Simulation summary

* rutile GeO₂ [P4₂/mnm], at 5 GPa: PBEsol change in volume -2.074 %
* rhombohedral PbSi₉ (lead silicide) [R3m], at 2 GPa: PBE change in volume -2.500 %
* tetragonal ordered Sc₀.₈Al₀.₂N [I4/mmm], at 10 GPa: PBE change in volume -4.428 %
* trigonal Cd₅ZnO₆ (cadmium zinc oxide) [P-3m1], at 5 GPa: r2SCAN change in volume -2.993 %
* trigonal PbCdS₂ (lead cadmium sulfide) [P3m1], at 3 GPa: PBE change in volume -6.608 %
* tetragonal Bi2 O10 Sb1 Ta1 [P4mm], at 3 GPa: PBEsol change in volume -4.639 %
* wurtzite MgTe [P6₃mc], at 6 GPa: PBE change in volume -12.55 %
* trigonal Co₂NiSi₆ (cobalt nickel silicide) [P-3m1], at 8 GPa: r2SCAN change in volume -3.744 %
* trigonal Mo1 S2 Se2 Ta1 [P3m1], at 6 GPa: PBE+D3(BJ) change in volume -8.250 %
* Ca4BiAs [I4mm], at 0.5 GPa: PBEsol change in volume -1.318 %
* InGaO3 [I4/mcm], at 9 GPa: PBE change in volume -5.559 %
* trigonal Al1 O4 Sb1 [P3₁21], at 6 GPa: PBE change in volume -18.72 %
* tetragonal LuYAl₂O₆ (lutetium yttrium aluminum oxide) [P4/mmm], at 8 GPa: PBEsol change in volume -3.355 %
* trigonal Ag1 Br1 Hg1 I1 [P3m1], at 1.5 GPa: PBE+D3(BJ) change in volume -5.977 %
* trigonal ScGa₂AlN₄ (scandium gallium aluminum nitride) [P3m1], at 16 GPa: PBE change in volume -7.947 %
* tetragonal ordered PbS₀.₂Te₀.₈ [I4/mmm], at 1 GPa: PBE change in volume -2.367 %